Crystal, Space group, System, Method, Result
PbTe2F10, No. 115, wavelength: 1064, "at 1064 nm, r²SCAN carried to HSE06's gap by Miller's rule", largest phase-matchable effective SHG coefficient at 1064 nm 0.95 pm/V; nonlinear optical figure of merit d²/n³ for phase matching at 1064 nm 0.24 pm²/V²; powder d_eff (λ = 1064 nm) 0.90 pm/V; maximum second-order NLO coefficient d with the second harmonic co-polarized with the 1064 nm pump 1.23 pm/V
CsBePO4, No. 62, -, HSE06 hybrid DFT, theoretical min. direct gap 7.29 eV